Calculated properties

Crystal; Case; Method; Result
monoclinic (P21/c) HfO2 with Mg on 3.12% of the cation sites and Nb on 6.25% of the cation sites; stress-free, one quasi-random Hf29Nb2MgO64 cell; r2SCAN+rVV10; "effective number of nearest neighbors of Nb 6.6; d_mean(Nb), bond length 2.045 Å; effective number of nearest neighbors of Hf 6.7; d_mean(Hf), bond length 2.123 Å; effective number of nearest neighbors of Mg 6.3; d_mean(Mg), bond length 2.152 Å"
antipolar orthorhombic (Pbca) Hf0.5Zr0.5O2 with Ba on 6.25% of the cation sites and Nb on 12.5% of the cation sites; stress-free, one quasi-random Hf13Zr13Nb4Ba2O64 cell; r2SCAN+rVV10; "effective number of nearest neighbors of Nb 6.2; d_mean(Nb), bond length 2.034 Å; effective number of nearest neighbors of Hf 6.7; d_mean(Hf), bond length 2.137 Å; effective number of nearest neighbors of Zr 6.7; d_mean(Zr), bond length 2.150 Å"